DFT results

Task: estimate the DFT-HSE06 result for a (010) slab of Mg-Y-Au-In compound Mg2Y3Au3In (space group Amm2) (19.5 Å film).
Answer: computed E_gap 0.00 eV

Q: What does SCAN+rVV10 give for a film with its surfaces parallel to the (001) planes of Fe-Zn compound Fe4Zn3 (about 10 Å thick ({100} on the underlying cubic axes), with Hg for the outermost Zn)?
A: The computed E_gap is 0.00 eV.

Task: estimate the DFT-HSE06 result for Ti5Si2N3 (space group Immm).
Answer: computed E_gap 0.00 eV

Q: What does DFT-HSE06 give for the (010) surface of ZrTaW2C4 (space group P21/m) (6.2 Å film)?
A: The computed E_gap is 0.00 eV.